Calculated properties

The etch step (*O)2Si(OH)2 + H2O(g) + H2O(g) → (*O)Si(OH)3 + *OH + H2O(g) (H2O breaking the Si-O back bond, with a second H2O as the proton's relay; once the site has reacted with 1 H2O) on NH2/OH/NH-terminated a-Si2N2O (1.7, 3.4 and 3.4 groups/nm², respectively) (Si site, reactant r(Si-O) = 1.61, 1.62, 1.64, 1.65 Å, rupture of the 1.65 Å bond, A_cell = 1.18 nm²) was studied in RPBE//r2SCAN+rVV10 (remark: not checked against measurements; a better way to the gas may need less; its edge-sharing tetrahedra may be unusually reactive; one patch of a glass that a learned potential made; one site of one small amorphous model; the reference surface relaxed to a lower form; the surface is metastable, as it has a lower form), where its desorption energy of the gas-phase product equals 0.07 eV.